TiN(001)/a-HfO<sub>2</sub>/TiN(001) stack with 5.2 extra O atoms per nm², O atom (bonded to 4 Hf at 2.19 to 2.32 Å; 3.4 Å from the defect's centre; 4.9 Å into the amorphous HfO2 from the electrode's outer plane) at N on O's site (2.1 Å into the amorphous HfO2 from the electrode's outer plane) in a stack | PBEsol ΔSCF on r²SCAN geometries (remark: atoms' shifts narrowly missed their lab check; one small model of the interface; the stack has a lower, rebuilt form; the shift's zero is unsure by a few tenths of an eV) | core-level O 1s binding-energy shift (relative to the mean line 3 to 5.5 Å from the metal in the amorphous HfO2 without the defect) 0.04 eV | initial-state part of the O 1s shift (relative to the mean line 3 to 5.5 Å from the metal in the amorphous HfO2 without the defect) 0.10 eV | final-state (screening) part of the O 1s shift (relative to the mean line 3 to 5.5 Å from the metal in the amorphous HfO2 without the defect) -0.06 eV
rhombohedral AlLaO<sub>3</sub>, H–vacancy defect pair (H<sub>i</sub>–V<sub>La</sub>), charge -2, atom: O with 1 H at 0.97 Å, 2 Al at 1.99 Å and 3 La at 2.72 to 3.13 Å, 1.0 Å from the defect | HSE06 ΔSCF on r²SCAN geometries (remark: such values missed their lab check) | core-level O 1s binding-energy shift (relative to the perfect crystal) 2.23 eV
amorphous InGaZnO_x (In/Ga/Zn molar ratio 1/3/6), O atom (of a hydroxyl; neighbours Zn at 2.04 Å (which has 5 O), Zn at 2.09 Å (4 O), In at 2.15 Å (6 O); H at 1.028 Å; 1.03 Å from the defect) at interstitial H (charge +1; as a hydroxyl; nearest metals Zn at 2.5 Å, Zn at 2.7 Å, In at 2.7 Å, Zn at 2.7 Å and Ga at 2.8 Å) | HSE06 ΔSCF on r²SCAN geometries (remark: a learned potential made the glass; includes a lasting rearrangement of the glass; without the cell's charged background, about 0.2 eV higher per unit of positive charge) | core-level O 1s binding-energy shift (relative to its element's mean in the defect-free film) 0.47 eV
amorphous InGaZnO4 of low density (5.53 g/cm³), O atom (of those within 4 Å) whose 1s level changes most at an O vacancy (charge +2) | HSE06 ΔSCF on r²SCAN geometries (remark: not checked against measurements; a learned potential made the glass; without the cell's charged background, about 0.2 eV higher per unit of positive charge; some sites include a lasting rearrangement of the glass) | core-level O 1s binding-energy shift (relative to its element's mean in the defect-free film, mean over 32 sites) 0.48 eV | core-level O 1s binding-energy shift (relative to its element's mean in the defect-free film, lowest of 32 sites) -0.94 eV | core-level O 1s binding-energy shift (relative to its element's mean in the defect-free film, highest of 32 sites) 1.58 eV | core-level O 1s binding-energy shift (relative to its element's mean in the defect-free film, mean over the 5 sites where it's bonded to 2 In and 1 Ga) 0.16 eV | core-level O 1s binding-energy shift (relative to its element's mean in the defect-free film, mean over the 3 sites where it's bonded to 2 In, 1 Ga and 1 Zn) 0.72 eV | core-level O 1s binding-energy shift (relative to its element's mean in the defect-free film, mean over the 4 sites where it's bonded to 1 In, 1 Ga and 1 Zn) 0.31 eV
amorphous InGaZnO<sub>4</sub> capped with amorphous SiO<sub>2</sub> (model no. 2), O atom (bonded to 2 Si at 1.61 to 1.62 Å with an angle of 122°; 5.9 Å into the amorphous SiO2 from the interface) in a stack | HSE06 ΔSCF (remark: atoms' shifts narrowly missed their lab check; one small model of the interface; includes this model's interface dipole) | core-level O 1s binding-energy shift (relative to the mean line inside the amorphous InGaZnO4) 1.67 eV
ZrO<sub>2</sub>/SiO<sub>2</sub>/Si(001), O atom (bonded to 2 Si at 1.61 to 1.64 Å with an angle of 125°; 2.3 Å into the amorphous SiO2 from the SiO2/ZrO2 interface nearest the channel's lower face) in a stack | PBEsol ΔSCF on HSE06 geometries (remark: atoms' shifts narrowly missed their lab check; one small model of the interface) | core-level O 1s binding-energy shift (relative to the mean line inside the amorphous SiO2 on the channel's upper face) -0.22 eV | initial-state part of the O 1s shift (relative to the mean line inside the amorphous SiO2 on the channel's upper face) -0.24 eV | final-state (screening) part of the O 1s shift (relative to the mean line inside the amorphous SiO2 on the channel's upper face) 0.02 eV
amorphous InGaZnO_x (In/Ga/Zn molar ratio 1/1/2), O atom (of a hydroxyl; neighbours Zn at 1.93 Å (which has 4 O), Ga at 1.99 Å (5 O); H at 0.991 Å; 0.99 Å from the defect) at interstitial H (charge -1; as a hydroxyl; nearest metals Zn at 2.3 Å, Zn at 2.3 Å, Ga at 2.5 Å, Ga at 2.8 Å and In at 3.0 Å) | HSE06 ΔSCF on r²SCAN geometries (remark: a learned potential made the glass; metals trap two of the electrons, and in HSE06 such forms are almost never as stable as charge +1; without the cell's charged background, about 0.2 eV higher per unit of positive charge) | core-level O 1s binding-energy shift (relative to its element's mean in the defect-free film) 0.43 eV
amorphous Al2O3 on amorphous SiO2, O atom (bonded to 3 Al at 1.75 to 1.81 Å; 1.8 Å into the amorphous Al2O3 from the interface) in a stack | PBEsol ΔSCF on HSE06 geometries (remark: atoms' shifts narrowly missed their lab check; one small model of the interface) | core-level O 1s binding-energy shift (relative to the mean line inside the amorphous Al2O3) 0.49 eV | initial-state part of the O 1s shift (relative to the mean line inside the amorphous Al2O3) 0.38 eV | final-state (screening) part of the O 1s shift (relative to the mean line inside the amorphous Al2O3) 0.11 eV
amorphous In-Ga-Zn oxide (In:Ga:Zn = 2:2:1), O atom (neighbours Zn at 1.98 Å (which has 4 O), In at 2.11 Å (5 O), Zn at 2.12 Å (5 O), In at 2.27 Å (6 O)), defect-free, quenched sample 4 | r²SCAN ΔSCF (remark: not checked against measurements; a learned potential made the glass) | core-level O 1s binding-energy shift (relative to its element's mean in the defect-free film) -0.74 eV
all-amorphous Al<sub>2</sub>O<sub>3</sub>-on-InGaZn<sub>4</sub>O<sub>7</sub> stack, O atom (bonded to 1 Ga at 1.92 Å, 1 In at 2.17 Å and 2 Zn at 2.21 to 2.29 Å; 6.4 Å into the amorphous InGaZn4O7 from the interface) in a stack | HSE06 ΔSCF (remark: atoms' shifts narrowly missed their lab check; one small model of the interface) | core-level O 1s binding-energy shift (relative to the mean line inside the amorphous InGaZn4O7) 0.35 eV
dimerized Si(100) (2×1) with a monolayer of Cl, one on each dimer atom, O atom (in O2S; bonded to S) of reacted SO2 (inserted into a surface Si-Si bond), coverage 0.85 per nm² | r²SCAN ΔSCF on r²SCAN+rVV10 geometries (remark: not checked against measurements; other products may be lower) | core-level O 1s binding-energy shift (relative to O bonded to S in gaseous SO2) -3.51 eV | initial-state part of the O 1s shift (relative to O bonded to S in gaseous SO2) -0.70 eV | final-state (screening) part of the O 1s shift (relative to O bonded to S in gaseous SO2) -2.81 eV
hydroxylated monoclinic HfO2(-111), with 2.3 terminal OH and 2.3 bridging OH per nm², O atom (bonded to C and Si, and to Hf of the surface; one of 2 alike) of intact adsorbed Si(nPr)(OMe)3, coverage 0.76 per nm² | HSE06 ΔSCF on r²SCAN+rVV10 geometries (remark: not checked against measurements) | core-level O 1s binding-energy shift (relative to O bonded to C and Si in gaseous Si(nPr)(OMe)3) -0.82 eV
amorphous InGaZnO_x (In/Ga/Zn molar ratio 10/1/1), O atom (neighbours Ga at 1.87 Å (which has 4 O), In at 2.11 Å (5 O), In at 2.22 Å (5 O)), defect-free, quenched sample 1 | LAK ΔSCF on r²SCAN geometries (remark: not checked against measurements; a learned potential made the glass) | core-level O 1s binding-energy shift (relative to its element's mean in the defect-free film) 0.60 eV
amorphous In-Ga oxide (In:Ga = 1:1), O atom (of a hydroxyl; neighbours Ga at 1.92 Å (which has 5 O), In at 2.21 Å (6 O), In at 2.52 Å (6 O); H at 0.969 Å; 0.97 Å from the defect) at interstitial H (charge +1; as a hydroxyl; nearest metals Ga at 2.4 Å, In at 2.6 Å, Ga at 2.9 Å, In at 3.0 Å and In at 3.2 Å) | LAK ΔSCF on r²SCAN geometries (remark: a learned potential made the glass; without the cell's charged background, about 0.2 eV higher per unit of positive charge) | core-level O 1s binding-energy shift (relative to its element's mean in the defect-free film) 2.25 eV
model of the nitrided Si(110)–SiO<sub>2</sub> interface, O atom (bonded to 2 Si at 1.61 to 1.68 Å with an angle of 148°; 3.4 Å from the defect's centre; 0.5 Å into the amorphous SiO2 from the interface) at a Si dangling bond (backed by three Si, a centre of the Pb family) (charge -1; 0.6 Å into the Si from the interface) in a stack | HSE06 ΔSCF (remark: atoms' shifts narrowly missed their lab check; one small model of the interface) | core-level O 1s binding-energy shift (relative to the same atom without the defect) -0.59 eV
ordered Hf<sub>0.5</sub>Zr<sub>0.5</sub>O<sub>2</sub> (space group Pc), O–W defect pair (O<sub>i</sub>–W<sub>Hf</sub>), polar orthorhombic phase, Hf and Zr in alternate (001) planes, charge +2, on the O site with 2 Zr at 2.04 to 2.16 Å and 1 Hf at 2.13 Å, atom: O with 1 O at 1.44 Å, 2 Zr at 2.11 to 2.15 Å and 1 Hf at 2.70 Å, part of the defect | r²SCAN ΔSCF (remark: such values missed their lab check) | core-level O 1s binding-energy shift (relative to the mean over O's sites in the perfect crystal) 2.61 eV | initial-state part of the O 1s shift (relative to the mean over O's sites in the perfect crystal) 2.56 eV | final-state (screening) part of the O 1s shift (relative to the mean over O's sites in the perfect crystal) 0.05 eV